| formula | method | remark | result | measured |
|---|---|---|---|---|
| Fm-3m Au(110) on Cmcm BaZnOS(011), fit 3 | r2SCAN+rVV10 | this method failed a lab check: work of separation | W_sep 1.07 J/m^2 | - |
| Pnnm Pd2B (110) contact to P63mc CdSe (10-10) | r2SCAN+rVV10 with HSE06 band edges | this method failed a lab check: a barrier's change between two metals on one substrate | n-type barrier height 0.362 eV; p-type barrier height 1.10 eV | - |
| F-43m BP(110) on F-43m InAs(110) | r2SCAN+rVV10 | - | W_sep 1.15 J/m^2; shortest distance across the interface 2.09 Å; interface dipole Δ 0.981 eV | - |
| P4/mbm V3B2 (100)/Im-3m W (110) junction, coincidence cell 3 | r2SCAN+rVV10 | - | W_sep 6.01 J/m^2; shortest distance across the interface 2.25 Å; work function of V3B2 minus that of W -0.692 eV | - |
| Au (001) on top of fluorite-structured SrF2 (110) | r2SCAN+rVV10 | - | metal–substrate distance 2.78 Å | - |
| P4/mmm TiAl(001) on I4/mcm Cr5B3(001), fit 4 | r2SCAN+rVV10 | - | W_sep 6.76 J/m^2; shortest distance across the interface 2.40 Å; work function of TiAl minus that of Cr5B3 -0.783 eV | - |
| C2/m MgV2O6(10-1) on R-3c FeBO3(10-14), fit 2 | r2SCAN+rVV10 | - | W_sep 0.729 J/m^2; shortest distance across the interface 1.95 Å; interface dipole Δ -0.136 eV | - |
| I4/mmm WSi2 (001)/P42/mnm Bi2MgO6 (100) junction | r2SCAN+rVV10 | this method failed a lab check: work of separation | W_sep 4.18 J/m^2 | - |
| L21 Co2FeSi | DFT (r2SCAN) | - | misfit strain for the best symmetry-preserving match to Si(111) 2.8 %; minimum coincidence cell area A_min on Si(111) (misfit ≤ 2%) 167 Å²; in-plane strain for the best simple symmetry-conserving match to the silicon (111) substrate 2.8 %; misfit strain for the best simple lattice match to Si(111) 2.8 % | - |
| Fm-3m Pt(111) on I-42d SiO2(101) | r2SCAN+rVV10 with HSE06 band edges | this method failed a lab check: a barrier's change between two metals on one substrate | n-type barrier height 3.99 eV; p-type barrier height 3.84 eV | Pt on SiO2 (amorphous): Schottky barrier for electrons = 4.18 eV (film, 298 K, photoemission) |
| P63/mmc MnSb (10-10) contact to Ia-3 La2O3 (110) | r2SCAN+rVV10 with HSE06 band edges | this method failed a lab check: a barrier's change between two metals on one substrate | n-type barrier height 1.68 eV; p-type barrier height 3.23 eV | - |
| Immm K2PtS2 (011)/Cmcm SnSe (010) junction | r2SCAN+rVV10 | - | W_sep 0.402 J/m^2; shortest distance across the interface 3.17 Å; interface dipole Δ -1.02 eV | - |